Calculated properties

formula & case & functional & remark & result \\
\hline
bare ruthenium(0001) & reaction [C5H7O2]* + Ru(PhEt)(Et-chd) → [C5H7O2]Ru(PhEt)* + Et-chd (Ru(PhEt)(Et-chd) = (1-ethyl-1,4-cyclohexadiene)(ethylbenzene)ruthenium) at a full inhibitor layer of acetylacetone (enol) (bound by Hacac → C5H7O2* + ½ H2; 2.5 per nm²), 1.57 nm² slab cell, gas phase at 10 Pa & transition-state theory on r2SCAN+rVV10 & not checked against measurements; from a constrained structure, not a true saddle; the constraint may raise the top; the true top may be higher; with estimated vibrations & Arrhenius activation energy of the reaction from the adsorbed state (250 °C) 2.58 eV; log10 of the prefactor of the reaction from the adsorbed state in s⁻¹ (250 °C) 15.0; log10 of the rate constant of the reaction from the adsorbed state in s⁻¹ (250 °C) -9.8; log10 of the reaction probability per collision (250 °C) -20.0 \\
bare molybdenum(110) & reaction HfCl4 → HfCl3* + Cl* at a full inhibitor layer of aniline (bound by aniline → C6H6N* + ½ H2; 2.6 per nm²), 1.54 nm² slab cell, gas phase at 10 Pa & transition-state theory on rev-vdW-DF2//r2SCAN+rVV10 & not checked against measurements; an unconfirmed saddle; the inhibitors move aside, over an unknown barrier; with estimated vibrations & Arrhenius activation energy of the reaction from the adsorbed state (250 °C) 1.02 eV; log10 of the rate constant of the reaction from the adsorbed state in s⁻¹ (250 °C) 3.3; log10 of the reverse rate constant in s⁻¹ (250 °C) 5.4; log10 of the forward rate per site in s⁻¹, ignoring the reverse reaction (250 °C) -5.6 \\
2×1 reconstruction of the Si0.5Ge0.5 (100) surface terminated with one chlorine per dimerized atom & reaction Cl* + GeH4 → H* + GeH3Cl, 1.22 nm² slab cell, gas phase at 10 Pa & transition-state theory on rev-vdW-DF2//r2SCAN+rVV10 & this method missed its lab check on sticking probabilities; one random arrangement of the alloy & Arrhenius activation energy of the reaction from the adsorbed state (250 °C) 1.24 eV; log10 of the rate constant of the reaction from the adsorbed state in s⁻¹ (250 °C) -0.9; log10 of the reverse rate constant in s⁻¹ (250 °C) 3.1; log10 of the reaction probability per collision (250 °C) -14.0 \\
amorphous TiO2 with 4.1 OH per 100 Å² of surface & reaction O-H* + Hf(NMe2)4 → O-Hf(NMe2)3* + HNMe2 (Hf(NMe2)4 = tetrakis(dimethylamido)hafnium) at a full inhibitor layer of butanethiol (bound by BuSH + OH* → C4H9S* + H2O; 2.7 per nm²), less one molecule per cell,, 1.46 nm² slab cell, gas phase at 10 Pa & transition-state theory on HSE06-D3(BJ)//r2SCAN+rVV10 & not checked against measurements; from a constrained structure, not a true saddle; one patch of a glass that a learned potential made; the true top may be higher; with estimated vibrations & Arrhenius activation energy of the reaction from the adsorbed state (250 °C) 0.53 eV; log10 of the rate constant of the reaction from the adsorbed state in s⁻¹ (250 °C) 8.0; log10 of the reverse rate constant in s⁻¹ (250 °C) 3.2; log10 of the reaction probability per collision (250 °C) 0.0 \\
amorphous HfO2 with 6.7 OH per nm² & reaction [C5H7O2]* + Hf(OtBu)4 → OtBu* + [C5H7O2]Hf(OtBu)3* (Hf(OtBu)4 = tetrakis(tert-butoxo)hafnium) at a full inhibitor layer of acetylacetone (enol) (bound by Hacac + OH* → C5H7O2* + H2O; 3.3 per nm²), 1.19 nm² cell, gas at 10 Pa & transition-state theory on r2SCAN+rVV10 & not checked against measurements; a higher saddle may lie on the way; an unconfirmed saddle; crowded by its periodic images; one patch of a glass that a learned potential made; with estimated vibrations & Arrhenius activation energy of the reaction from the adsorbed state (250 °C) 3.37 eV; log10 of the prefactor of the reaction from the adsorbed state in s⁻¹ (250 °C) 8.8; log10 of the rate constant of the reaction from the adsorbed state in s⁻¹ (250 °C) -23.7 \\
bare cobalt(0001) & reaction Mo(C6H6)2 → C12H11Mo* + H* (by C-H scission), 0.84 nm² slab cell, gas phase at 10 Pa & transition-state theory on rev-vdW-DF2//r2SCAN+rVV10 & this method missed its lab check on sticking probabilities; a higher saddle may lie on the way; crowded by its periodic images; the adsorbed molecule has a nearly broken bond & Arrhenius activation energy of the reaction from the adsorbed state (250 °C) 0.75 eV; log10 of the rate constant of the reaction from the adsorbed state in s⁻¹ (250 °C) 5.1 \\
a-Si2N2O with mixed termination (1.7 NH2 + 3.4 OH + 3.4 NH per nm²) & reaction PH2(tBu) → C4H10P* + H* (by P-H scission, with the H going to the surface's N or O, opening one of the surface's Si-N bonds; PH2(tBu) = (tert-butyl)phosphine), 1.18 nm² slab cell, gas phase at 10 Pa & transition-state theory on rev-vdW-DF2//r2SCAN+rVV10 & this method missed its lab check on sticking probabilities; its edge-sharing tetrahedra may be unusually reactive; one patch of a glass that a learned potential made; the slab has a lower form & Arrhenius activation energy of the reaction from the adsorbed state (250 °C) 1.82 eV; log10 of the rate constant of the reaction from the adsorbed state in s⁻¹ (250 °C) -6.1; log10 of the reverse rate constant in s⁻¹ (250 °C) -2.7; log10 of the forward rate per site in s⁻¹, ignoring the reverse reaction (250 °C) -14.3 \\
hydroxylated (-111) surface of monoclinic ZrO2, with 4.5 bridging OH groups per nm² & reaction O-H* + MoCl5 → O-MoCl4* + HCl at a full inhibitor layer of acetic acid (bound by AcOH + OH* → C2H3O2* + H2O; 4.5 per nm²), less one molecule per cell,, 1.33 nm² slab cell, gas phase at 10 Pa & transition-state theory on r2SCAN+rVV10 & not checked against measurements; an unconfirmed saddle; with estimated vibrations & Arrhenius activation energy of the reaction from the adsorbed state (400 °C) 0.55 eV; log10 of the prefactor of the reaction from the adsorbed state in s⁻¹ (400 °C) 13.6; log10 of the rate constant of the reaction from the adsorbed state in s⁻¹ (400 °C) 9.5; log10 of the reverse rate constant in s⁻¹ (400 °C) 5.8; log10 of the reaction probability per collision (400 °C) -1.8 \\